Simulation summary

PdSrSb2(0 0 1) in Cmcm, PdSrSb2-terminated, with PdSrSb2 beneath by r2SCAN+rVV10 → tensile surface stress averaged over directions 0.9 N/m
θ-Al45Cr7(0 0 1), terminated by half a layer of Al, with Al and Al beneath by r²SCAN → tensile surface stress averaged over directions 1.2 N/m
LaYTe3 in Cmcm, (001) surface, ending in half a plane of LaTe over Te by r2SCAN+rVV10 → tensile surface stress averaged over directions -0.2 N/m
15R-zinc monosulfide(11-20) in R3m, ZnS-terminated, with ZnS beneath by r²SCAN → tensile surface stress averaged over directions 0.2 N/m
Mn3Si (trimanganese silicide) in Pmmn, (0 0 1) slab, terminated by 2 Mn, with Si beneath by r²SCAN → tensile surface stress averaged over directions 0.3 N/m
Sn2Co2Th(1 0 0) in P4/nmm, Sn2Co2Th-terminated, with Sn2Co2Th beneath by r²SCAN → tensile surface stress averaged over directions 1.7 N/m
InPdCa(0 0 1) in Pnma, In-terminated, with Pd beneath by r²SCAN → tensile surface stress averaged over directions 0.5 N/m
Ba2YbInSe5 in Cmc21, (010) surface, ending in Se over InSe by r2SCAN+rVV10 → tensile surface stress averaged over directions 0.6 N/m
Zn2SiO4 (zinc orthosilicate) in I-42m, (1 0 1) slab, O-terminated, with Zn beneath by r²SCAN → tensile surface stress averaged over directions -0.8 N/m
Ru2Y2Si2C(0 0 1) in C2/m, terminated by half a layer of C, with Y beneath by r²SCAN → tensile surface stress averaged over directions 1.5 N/m
Pt4Co(1 0 1) in I4/mmm, terminated by half a layer of Co, with Pt beneath by r²SCAN → tensile surface stress averaged over directions 3.2 N/m
AgSCN in C2/c, (010) surface, ending in S over C by r²SCAN → tensile surface stress averaged over directions 0.2 N/m
NiGaGe in F-43m, (100) surface, ending in half a plane of Ni over GaGe by r²SCAN → tensile surface stress averaged over directions 0.4 N/m
SnTiS3(1 0 0) in Pnma, Sn-terminated, with S, S, Ti and S beneath by r2SCAN+rVV10 → tensile surface stress averaged over directions 0.2 N/m
MoTa4C4(0 0 1) in I4/m, MoTa4C4-terminated, with MoTa4C4 beneath by r²SCAN → tensile surface stress averaged over directions 3.5 N/m
Y5Si4(1 0 0) in Pnma, Si-terminated, with 2 Y beneath by r²SCAN → tensile surface stress averaged over directions 0.8 N/m